{"formula": "Si₈CGe₇", "sg": "Amm2", "case": "As dopant on a Ge site (site 2 of 4), 7.14% As substitution", "xc": "r2SCAN", "lattice constant a [Å]": 3.853, "lattice constant b [Å]": 15.21, "lattice constant c [Å]": 10.70, "mean distance from the doped site to its 4 nearest neighbours [Å]": 2.405, "change in volume per atom [%]": -0.213}
{"formula": "trimagnesium diantimonide", "sg": "P3̄m1", "case": "In dopant on a Mg site (7-fold site), 1 of 27 replaced", "xc": "r2SCAN", "lattice constant a [Å]": 4.573, "lattice constant c [Å]": 7.260, "mean distance from the doped site to its 7 nearest neighbours [Å]": 3.043, "change in volume per atom [%]": 0.490}